CaYSeS (11-20) surface (R3m), film thickness 5.9 Å
functional: r²SCAN
DOS near E<sub>F</sub> (about ±0.2 eV): 0.430 states/eV per atom

BaPdP (100) surface (I4<sub>1</sub>md), film thickness 4.4 Å
functional: r²SCAN+SOC
remark: doubtful
DOS near E<sub>F</sub> (about ±0.2 eV): 0.476 states/eV per atom

Ba3Ag2Sn2 (C2/m), (010) surface, 12.4 Å film
functional: HSE
DOS near E<sub>F</sub> (about ±0.2 eV): 0.436 states/eV per atom

MoGeSi (110) surface (P4/mmm), film thickness 4.6 Å
functional: LDA
DOS near E<sub>F</sub> (about ±0.2 eV): 0.747 states/eV per atom

ThPt<sub>2</sub> (001) surface (I4/mmm), film thickness 14.3 Å
functional: HSE
DOS near E<sub>F</sub> (about ±0.2 eV): 0.265 states/eV per atom

NbTe<sub>3</sub> (Cmcm), nanosheet, layer count 2
functional: HSE06+D3(BJ)
DOS near E<sub>F</sub> (about ±0.2 eV): 0.274 states/eV per atom

MnHfSb<sub>2</sub> (10-10) surface (P-3m1), film thickness 10.3 Å
functional: HSE12
DOS near E<sub>F</sub> (about ±0.2 eV): 0.291 states/eV per atom
spin polarization around the Fermi energy: -1.80 %
maximum local spin moment: 4.353 Bohr magnetons

TaW<sub>4</sub>Mo (001) surface (P2<sub>1</sub>/m), film thickness 15.5 Å
functional: GGA-PBEsol
DOS near E<sub>F</sub> (about ±0.2 eV): 0.553 states/eV per atom

Y<sub>3</sub>Al (Pm-3m)
functional: optPBE-vdW
DOS near E<sub>F</sub> (about ±0.2 eV): 1.238 states/eV per atom
Fermi-surface average of v<sub>F</sub>: 2.914 10⁵ m/s

Ti<sub>2</sub>GaC (R-3m)
functional: GGA-PBEsol
DOS near E<sub>F</sub> (about ±0.2 eV): 0.346 states/eV per atom
Fermi-surface average of v<sub>F</sub>: 4.262 10⁵ m/s

PtPd2Te6, (11-20) film, about 10 Å thick ({10-10} on the underlying hexagonal axes), with Se for the outermost Te
functional: vdW-DF3-opt2
DOS near E<sub>F</sub> (about ±0.2 eV): 0.474 states/eV per atom

Hf<sub>2</sub>NiGeSi (010) surface (C2/m), film thickness 3.9 Å
functional: HSE
DOS near E<sub>F</sub> (about ±0.2 eV): 0.337 states/eV per atom